First-principles data

With HLE17, we obtain for Cs3 In1 P2 (Ibam) a mean electron mass of 0.31 m_e.